Calculations on the gas-phase reaction NH3 + cyclo[OSiH2OSiH2] → NH2SiH2OSiH2OH (second reactant: a molecular model of a siloxane ring of two Si; surface modeled: silica) with PW6B95-D3(BJ)//ωB97X-D3(BJ) (remark: not checked against measurements) yield a Δ‡H at 298 K (singlet PES, referenced to separated reactants) of 39.4 kJ mol⁻¹. Calculations on the gas-phase abstraction RhCl(PF3)2 + CH3 → Rh(PF3)2 + CH3Cl with ωB97M-V//ωB97X-D3(BJ) (remark: this method missed its lab check on activation energies) yield a ΔH‡ (298 K, doublet path, vs. separated reactants) of 22.1 kJ mol⁻¹. Calculations on the gas-phase reaction AlH(CH3)Cl → AlCl + CH4 with ωB97M-V//PBE0-D3(BJ) in PySCF (remark: this method missed its lab check on main-group barriers; the program warned about an electronic state) yield a transition-state enthalpy relative to reactants at 298 K, one step of 338.7 kJ mol⁻¹. Calculations on the gas-phase reaction Zr(NMe2)3(NEt2) → Zr(NHEt)(NMe2)3 + C2H4 with ωB97M-V//PBE0-D3(BJ) (remark: not checked against measurements) yield a HTS − H_reactants at 298 K, single step of 270.3 kJ mol⁻¹, a GTS − G_reactants at 298 K and 1 bar, single step of 272 kJ mol⁻¹, a GTS − G_reactants at 500 K and 1 bar, single step of 272 kJ mol⁻¹ and a GTS − G_reactants at 700 K and 1 bar, single step of 272 kJ mol⁻¹. Calculations on the gas-phase reaction SiCl(CH3)3 + cyclo[NHSiH2NHSiH2] → Si(CH3)3(NHSiH2NHSiH2Cl) (second reactant: a molecular model of a silazane ring of two Si; surface modeled: silicon nitride) with ωB97M-V//ωB97X-D3(BJ) (remark: not checked against measurements; a structure keeps a stray imaginary mode) yield a Δ‡H at 298 K (singlet PES, referenced to separated reactants) of 85.8 kJ mol⁻¹. Calculations on the gas-phase reaction ZnCl(StBu) → ZnCl(SH) + Me2C=CH2 with r2SCAN-D4//PBE0-D3(BJ) (remark: not checked against measurements) yield a HTS − H_reactants at 298 K, single step of 187.0 kJ mol⁻¹. With PBE0-D3(BJ)//ωB97X-D3(BJ), we obtain for the gas-phase abstraction Al(CH3CH(CH3)O)(CH3)2 + OH → Al(CH3CH(CH2)O)(CH3)2 + H2O (remark: the same calculation in ωB97M-V missed its lab check on activation energies; the saddle lies below the separated products) a ΔH‡ (298 K, doublet path, vs. separated reactants) of -98.5 kJ mol⁻¹. Calculations on the gas-phase reaction MoI3 + SiH4 → MoHI2 + SiH3I with r2SCAN-D4//PBE0-D3(BJ) (remark: not checked against measurements; the saddle lies below the separated products; oxidative addition wasn't searched) yield an enthalpy of activation at 298 K (one step, relative to separated reactants) of 38.5 kJ mol⁻¹. Calculations on the gas-phase reaction InH2(OEt) → InH3 + MeCHO with ωB97M(2)//PBE0-D3(BJ) (remark: not checked against measurements) yield a HTS − H_reactants at 298 K, single step of 108.3 kJ mol⁻¹. Calculations on the gas-phase reaction SnF4 + NH3 → SnF3(NH2) + HF with ωB97M-V//PBE0-D3(BJ) (remark: not checked against measurements; the saddle lies below the separated products; the reactants first form a complex; the barrier from the reactants' complex may be much higher) yield an enthalpy of activation at 298 K (one step, relative to separated reactants) of -6.5 kJ mol⁻¹, a ΔG‡ (298 K, 1 bar), one step, relative to separated reactants of 35 kJ mol⁻¹, a ΔG‡ (500 K, 1 bar), one step, relative to separated reactants of 64 kJ mol⁻¹ and a ΔG‡ (700 K, 1 bar), one step, relative to separated reactants of 93 kJ mol⁻¹. With CCSD(T)//PBE0-D3(BJ), we obtain for the gas-phase reaction PH2(iBu) → PH3 + Me2C=CH2 (remark: not checked against measurements) a HTS − H_reactants at 298 K, single step of 283.9 kJ mol⁻¹. Calculations on the gas-phase ligand exchange Rh(CH2CHCH2)3 + Si2H6 → RhH(CH2CHCH2)2 + CH2CHCH2SiH2SiH3 with ωB97M-V//ωB97X-D3(BJ) (remark: not checked against measurements; part of the path wasn't followed, so the barrier may be higher) yield a Δ‡H at 298 K (singlet PES, referenced to separated reactants) of 97.4 kJ mol⁻¹. With ωB97M-V//PBE0-D3(BJ), we obtain for the gas-phase reaction TaF4(NEt2) → TaHF4 + EtN=CHMe (remark: not checked against measurements; the saddle lies below the separated products) a HTS − H_reactants at 298 K, single step of 166.6 kJ mol⁻¹, a GTS − G_reactants at 298 K and 1 bar, single step of 169 kJ mol⁻¹, a GTS − G_reactants at 500 K and 1 bar, single step of 169 kJ mol⁻¹ and a GTS − G_reactants at 700 K and 1 bar, single step of 169 kJ mol⁻¹. Calculations on the gas-phase reaction AlCl2(NiPr2) → AlCl2(NHiPr) + propene with r2SCAN-D4//PBE0-D3(BJ) (remark: not checked against measurements) yield a HTS − H_reactants at 298 K, single step of 277.2 kJ mol⁻¹. With PBE0-D3(BJ), we obtain for the gas-phase reaction ZnEtCl → ZnHCl + C2H4 (remark: not checked against measurements) a HTS − H_reactants at 298 K, single step of 214.8 kJ mol⁻¹ and a one-step activation entropy at 298 K and 1 bar of -10 J/(mol K). With r2SCAN-D4//PBE0-D3(BJ), we obtain for the gas-phase reaction Ta(NtBu)(NEt2)3 + H2O → Ta(NtBu)(NEt2)2(OH) + HNEt2 (remark: not checked against measurements; the reactants first form a complex; the barrier from the reactants' complex may be much higher) an enthalpy of activation at 298 K (one step, relative to separated reactants) of -17.4 kJ mol⁻¹.